{"formula": "bare Ir(111)", "case": "ordered monolayer of the amine C10H6F17N (R-NH2 → RNH2*, R = 1H,1H,2H,2H-perfluorodecyl)", "xc": "optB88-vdW on rev-vdW-DF2 geometries", "remark": "not checked against measurements; a thicker slab probably binds a little more strongly; a small difference, which magnifies errors", "incremental reaction energy per added molecule (2.24 → 2.62 nm⁻², negative if exothermic) [eV]": -2.5, "incremental reaction energy per added molecule (2.62 → 3.14 nm⁻², negative if exothermic) [eV]": -1.8}
{"formula": "unmodified ZrO2(001) in the monoclinic phase", "case": "ordered monolayer of the carboxylic acid C9H18O2 (R-COOH → RCOO* + H*, R = octyl, H* on a surface anion)", "xc": "optB88-vdW on rev-vdW-DF2 geometries", "remark": "not checked against measurements; the surface may rebuild to a lower form; a small difference, which magnifies errors; at one density or more, includes a rearrangement of the surface", "incremental reaction energy per added molecule (2.48 → 3.73 nm⁻², negative if exothermic) [eV]": -3.1}
{"formula": "bare tetragonal SrTiO3(001), TiO2-ended", "case": "ordered monolayer of the thiol C6H6S (R-SH → RS* + H*, R = phenyl, H* on a surface anion)", "xc": "rev-vdW-DF2", "remark": "not checked against measurements; a small difference, which magnifies errors", "incremental reaction energy per added molecule (2.20 → 3.30 nm⁻², negative if exothermic) [eV]": -1.0}
{"formula": "clean hexagonal La2O3(0001) slab", "case": "ordered monolayer of the thiol C12H26S (R-SH → RS* + H*, R = dodecyl, H* on a surface anion)", "xc": "rev-vdW-DF2", "remark": "not checked against measurements; a small difference, which magnifies errors; at one density or more, includes a rearrangement of the surface", "incremental reaction energy per added molecule (2.99 → 3.74 nm⁻², negative if exothermic) [eV]": -3.5, "incremental reaction energy per added molecule (3.74 → 4.99 nm⁻², negative if exothermic) [eV]": 0.4}